Relaxed structures from a DFT study of F on O's site in HfZrO4 (Pc); polar orthorhombic phase, Hf and Zr in alternate (001) planes, at a 3-fold site of O

They can include metastable forms, forms that only their symmetry keeps from distorting, and reference structures, such as a clean host or a free molecule. Many lattices were held, and may come from another functional. Learned potentials proposed many of the starting structures, and made any amorphous part.

A supercell with the defect (1 F, 16 Hf, 63 O and 16 Zr atoms, net moment 1 μB), relaxed in r2SCAN:
96
Lattice="10.5309 0 -0.0159 -0.0154 5.0511 10.1562 5.2654 -10.1022 -0.008" pbc="T T T"
Hf 5.447 -8.915 0.004
Hf 8.101 -6.24 0.015
Hf 13.34 -6.229 -0.014
Hf 5.446 -3.894 -0.001
Hf 2.827 -1.177 -0.004
O 11.947 -5.238 1.239
O 6.685 -0.199 1.247
O 9.313 0.186 1.236
O 6.692 -5.243 1.297
O 4.052 -4.865 1.257
O 9.322 -4.862 1.262
O 1.421 -0.197 1.265
O 4.058 0.186 1.257
O 5.934 -7.946 1.832
O 11.212 -7.94 1.788
O 8.583 -7.22 1.831
O 13.843 -7.199 1.821
O 5.943 -2.888 1.811
O 11.208 -2.884 1.789
O 3.322 -2.16 1.807
O 8.58 -2.166 1.797
Zr 5.112 -6.224 2.547
Zr 10.364 -6.241 2.524
Zr 7.733 -3.862 2.547
Zr 12.994 -3.85 2.497
Zr 5.113 -1.183 2.538
Zr 10.372 -1.179 2.517
Zr 2.466 1.174 2.543
Zr 7.732 1.187 2.514
O 6.477 -5.233 3.844
O 11.756 -5.233 3.793
O 9.121 -4.857 3.811
O 3.845 -4.837 3.801
O 1.221 -0.191 3.819
O 6.496 -0.17 3.8
O 3.854 0.188 3.809
O 9.125 0.203 3.789
O 12.437 -7.895 4.336
O 9.794 -7.24 4.345
O 12.434 -2.854 4.34
O 9.8 -2.185 4.348
O 7.158 -7.909 4.367
O 15.045 -7.223 4.386
O 7.165 -2.852 4.369
O 4.54 -2.184 4.371
Hf 13.299 -6.166 4.977
Hf 8.067 -6.219 5.068
Hf 5.44 -3.861 5.106
Hf 10.698 -3.861 5.066
Hf 2.801 -1.163 5.073
Hf 8.07 -1.15 5.056
Hf 5.431 1.183 5.063
Hf 10.683 1.172 5.057
O 11.98 -5.227 6.311
O 9.327 -4.858 6.324
O 14.587 -4.944 6.315
O 6.62 -0.269 6.311
O 11.923 -0.18 6.32
O 4.012 0.226 6.329
O 9.276 0.2 6.316
O 6.705 -5.234 6.355
O 5.96 2.217 6.815
O 5.934 -2.916 6.929
O 11.209 -2.885 6.882
O 3.313 -2.168 6.875
O 8.575 -2.151 6.877
O 11.156 2.17 6.886
O 3.289 2.897 6.894
F 8.534 2.876 6.89
Zr 10.364 -6.236 7.592
Zr 15.713 -6.195 7.636
Zr 13.004 -3.86 7.604
Zr 7.746 -3.84 7.625
Zr 10.355 -1.165 7.597
Zr 5.083 -1.149 7.621
Zr 2.458 1.186 7.612
Zr 7.595 1.05 7.684
O 11.761 -5.261 8.87
O 6.496 -5.246 8.903
O 9.125 -4.876 8.883
O 14.391 -4.874 8.863
O 11.759 -0.199 8.877
O 3.845 0.186 8.894
O 9.147 0.166 8.904
O 6.522 -0.324 8.981
O 12.437 -2.879 9.435
O 9.801 -2.216 9.418
O 1.882 2.197 9.438
O 7.144 2.175 9.434
O 4.523 2.838 9.424
O 9.779 2.851 9.399
O 7.194 -2.909 9.486
O 4.517 -2.202 9.462
Hf 10.695 -3.896 10.129
Hf 10.684 1.159 10.126
Hf 8.062 3.873 10.141

A supercell with the defect (1 F, 16 Hf, 63 O and 16 Zr atoms, net moment 1 μB), relaxed in HSE06:
96
Lattice="10.5309 0 -0.0159 -0.0154 5.0511 10.1562 5.2654 -10.1022 -0.008" pbc="T T T"
Hf 5.448 -8.908 0.012
Hf 8.099 -6.246 0.023
Hf 13.343 -6.236 -0.006
Hf 5.448 -3.896 0.002
Hf 2.825 -1.184 0.006
Hf 8.08 -1.178 -0.004
O 11.96 -5.226 1.245
O 9.327 0.173 1.241
O 6.706 -5.231 1.312
O 4.064 -4.88 1.261
O 9.335 -4.877 1.271
O 1.434 -0.186 1.273
O 6.699 -0.185 1.253
O 4.072 0.171 1.263
O 5.947 -7.927 1.818
O 11.224 -7.924 1.774
O 8.598 -7.24 1.82
O 13.859 -7.219 1.803
O 5.951 -2.874 1.805
O 11.218 -2.869 1.777
O 3.334 -2.177 1.795
O 8.592 -2.181 1.786
Zr 10.36 -6.245 2.533
Zr 12.988 -3.846 2.503
Zr 5.111 -1.187 2.548
Zr 10.368 -1.182 2.526
Zr 7.729 1.19 2.524
Zr 5.11 -6.224 2.558
Zr 7.73 -3.857 2.559
Zr 2.462 1.176 2.552
O 11.741 -5.223 3.799
O 3.826 -4.85 3.799
O 9.105 -4.869 3.815
O 1.204 -0.178 3.821
O 6.481 -0.16 3.803
O 3.836 0.174 3.811
O 9.109 0.191 3.79
O 6.46 -5.22 3.851
O 7.147 -7.897 4.35
O 12.427 -7.882 4.311
O 9.781 -7.251 4.329
O 12.425 -2.842 4.323
O 9.789 -2.196 4.332
O 15.034 -7.233 4.368
O 7.157 -2.842 4.36
O 4.532 -2.193 4.36
Hf 13.292 -6.165 4.98
Hf 8.064 -6.224 5.077
Hf 5.44 -3.854 5.117
Hf 10.698 -3.854 5.077
Hf 2.799 -1.168 5.082
Hf 8.07 -1.153 5.071
Hf 5.429 1.19 5.07
Hf 10.681 1.176 5.065
O 11.996 -5.202 6.316
O 14.604 -4.953 6.317
O 9.343 -4.871 6.333
O 6.625 -0.25 6.323
O 11.941 -0.164 6.327
O 4.028 0.215 6.337
O 9.298 0.175 6.315
O 6.72 -5.218 6.365
O 5.972 2.258 6.779
O 5.945 -2.898 6.923
O 11.223 -2.861 6.867
O 3.333 -2.182 6.864
O 8.585 -2.171 6.867
O 0.637 2.189 6.889
O 3.298 2.881 6.883
F 8.547 2.866 6.874
Zr 10.358 -6.241 7.603
Zr 15.711 -6.194 7.643
Zr 13.002 -3.852 7.614
Zr 7.748 -3.839 7.637
Zr 10.35 -1.163 7.607
Zr 5.089 -1.147 7.626
Zr 2.456 1.188 7.622
Zr 7.578 1.068 7.713
O 6.481 -5.238 8.906
O 11.745 -5.248 8.871
O 9.109 -4.889 8.887
O 14.377 -4.885 8.861
O 11.747 -0.188 8.878
O 3.837 0.169 8.893
O 9.137 0.153 8.915
O 6.514 -0.338 9.003
O 12.429 -2.869 9.42
O 4.511 -2.214 9.44
O 9.791 -2.23 9.402
O 1.874 2.205 9.423
O 7.134 2.184 9.443
O 4.513 2.827 9.408
O 9.771 2.843 9.385
O 7.191 -2.909 9.476
Hf 10.693 -3.891 10.139
Hf 10.68 1.161 10.132

A supercell with the defect (1 F, 16 Hf, 63 O and 16 Zr atoms, net moment 1 μB), relaxed in PBEsol:
96
Lattice="10.5309 0 -0.0159 -0.0154 5.0511 10.1562 5.2654 -10.1022 -0.008" pbc="T T T"
Hf 5.444 -8.915 0.005
Hf 10.719 -8.937 -0.016
Hf 8.091 -6.247 0.014
Hf 13.334 -6.22 -0.019
Hf 5.438 -3.875 0.005
Hf 2.829 -1.17 0.001
O 11.943 -5.241 1.248
O 9.309 0.197 1.246
O 6.681 -5.251 1.267
O 4.047 -4.862 1.256
O 9.314 -4.854 1.258
O 1.418 -0.196 1.268
O 6.688 -0.196 1.266
O 4.055 0.196 1.264
O 5.942 -7.943 1.821
O 11.22 -7.942 1.802
O 8.586 -7.215 1.82
O 13.845 -7.199 1.818
O 5.947 -2.891 1.813
O 11.211 -2.884 1.786
O 3.327 -2.151 1.817
O 8.584 -2.164 1.801
Zr 5.11 -6.222 2.533
Zr 10.363 -6.232 2.518
Zr 7.732 -3.868 2.532
Zr 12.988 -3.843 2.493
Zr 5.112 -1.172 2.54
Zr 10.368 -1.171 2.515
Zr 2.467 1.173 2.541
Zr 7.733 1.188 2.529
O 6.487 -5.239 3.828
O 11.765 -5.234 3.794
O 9.13 -4.857 3.809
O 3.858 -4.831 3.792
O 1.229 -0.192 3.82
O 6.498 -0.175 3.823
O 3.86 0.191 3.816
O 9.132 0.194 3.802
O 9.808 -7.241 4.349
O 12.433 -2.863 4.341
O 9.8 -2.188 4.346
O 7.162 -7.909 4.359
O 12.441 -7.905 4.366
O 15.047 -7.225 4.368
O 7.164 -2.861 4.361
O 4.541 -2.184 4.372
Hf 13.307 -6.157 4.962
Hf 8.072 -1.167 5.049
Hf 8.081 -6.222 5.064
Hf 5.439 -3.875 5.087
Hf 10.699 -3.867 5.065
Hf 2.799 -1.167 5.067
Hf 5.436 1.179 5.08
Hf 10.696 1.178 5.054
O 11.963 -5.275 6.322
O 14.575 -4.953 6.311
O 9.32 -4.857 6.329
O 6.627 -0.259 6.343
O 11.917 -0.19 6.326
O 4.02 0.193 6.338
O 9.255 0.24 6.333
O 6.703 -5.245 6.353
O 5.918 -2.932 6.923
O 11.2 -2.906 6.89
O 3.302 -2.182 6.882
O 8.569 -2.142 6.877
O 5.978 2.142 6.903
O 11.162 2.172 6.881
O 3.314 2.883 6.89
F 8.542 2.863 6.895
Zr 10.361 -6.235 7.602
Zr 15.72 -6.182 7.633
Zr 12.984 -3.882 7.603
Zr 7.75 -3.85 7.61
Zr 5.057 -1.199 7.603
Zr 10.353 -1.174 7.594
Zr 2.448 1.185 7.613
Zr 7.65 1.043 7.653
O 11.763 -5.261 8.888
O 6.506 -5.232 8.906
O 9.128 -4.868 8.885
O 14.397 -4.875 8.867
O 6.478 -0.217 8.898
O 11.743 -0.189 8.883
O 3.84 0.185 8.888
O 9.115 0.165 8.899
O 12.435 -2.873 9.427
O 4.521 -2.19 9.447
O 9.796 -2.204 9.423
O 1.887 2.202 9.435
O 7.164 2.169 9.424
O 4.528 2.853 9.436
O 9.784 2.851 9.386
O 7.168 -2.869 9.45
Hf 10.687 1.17 10.134
Hf 8.064 3.871 10.142

A supercell with the defect (1 F, 16 Hf, 63 O and 16 Zr atoms, net moment 1 μB), relaxed in RPBE:
96
Lattice="10.5309 0 -0.0159 -0.0154 5.0511 10.1562 5.2654 -10.1022 -0.008" pbc="T T T"
Hf 5.443 -8.919 -0.006
Hf 8.091 -6.245 0.004
Hf 5.438 -3.878 -0.006
O 11.927 -5.254 1.234
O 4.031 -4.847 1.246
O 9.299 -4.841 1.247
O 9.293 0.211 1.236
O 6.666 -5.262 1.256
O 1.402 -0.208 1.256
O 6.671 -0.209 1.254
O 4.04 0.21 1.254
O 5.925 -7.959 1.845
O 11.202 -7.955 1.821
O 8.566 -7.198 1.844
O 13.827 -7.181 1.844
O 5.929 -2.905 1.835
O 11.196 -2.897 1.807
O 3.309 -2.134 1.841
O 8.567 -2.148 1.825
Zr 5.109 -6.22 2.523
Zr 10.361 -6.23 2.507
Zr 7.73 -3.871 2.523
Zr 12.988 -3.848 2.482
Zr 5.11 -1.169 2.531
Zr 10.366 -1.168 2.505
Zr 2.466 1.169 2.531
Zr 7.731 1.187 2.516
O 6.5 -5.255 3.813
O 11.774 -5.245 3.775
O 3.871 -4.815 3.781
O 9.141 -4.841 3.795
O 1.24 -0.207 3.806
O 6.51 -0.187 3.807
O 3.872 0.206 3.805
O 9.143 0.211 3.786
O 9.829 -7.221 4.367
O 15.068 -7.204 4.388
O 7.183 -2.879 4.38
O 12.453 -2.883 4.361
O 4.562 -2.164 4.395
O 9.82 -2.166 4.365
O 1.917 2.172 4.388
O 7.197 2.179 4.393
Hf 13.309 -6.158 4.951
Hf 8.073 -1.164 5.039
Hf 10.694 1.176 5.045
Hf 8.082 -6.221 5.054
Hf 5.439 -3.878 5.079
Hf 10.699 -3.868 5.056
Hf 2.799 -1.166 5.06
Hf 5.439 1.177 5.074
O 6.689 -5.258 6.338
O 11.949 -5.289 6.306
O 14.56 -4.939 6.303
O 9.304 -4.843 6.317
O 6.61 -0.28 6.328
O 11.904 -0.202 6.313
O 4.006 0.207 6.328
O 9.243 0.249 6.316
O 5.902 -2.951 6.947
O 11.185 -2.922 6.913
O 3.285 -2.167 6.905
O 8.554 -2.128 6.897
O 5.961 2.127 6.924
O 11.147 2.154 6.906
O 3.297 2.899 6.911
F 8.529 2.879 6.924
Zr 10.36 -6.233 7.591
Zr 15.719 -6.182 7.621
Zr 7.75 -3.851 7.601
Zr 12.985 -3.889 7.592
Zr 5.058 -1.199 7.594
Zr 10.352 -1.171 7.583
Zr 7.648 1.035 7.643
Zr 2.449 1.18 7.601
O 11.779 -5.279 8.872
O 6.519 -5.25 8.891
O 9.141 -4.855 8.873
O 14.411 -4.861 8.855
O 6.491 -0.242 8.888
O 11.761 -0.206 8.867
O 3.856 0.201 8.876
O 9.133 0.179 8.884
O 12.455 -2.895 9.448
O 9.815 -2.184 9.446
O 7.181 2.149 9.445
O 9.803 2.871 9.409
O 7.187 -2.891 9.473
O 4.54 -2.171 9.471
O 1.908 2.179 9.457
O 4.546 2.872 9.459
Hf 10.704 -3.89 10.128
Hf 13.318 -1.168 10.127
Hf 10.688 1.167 10.123
Hf 2.814 3.881 10.148
Hf 8.063 3.87 10.135
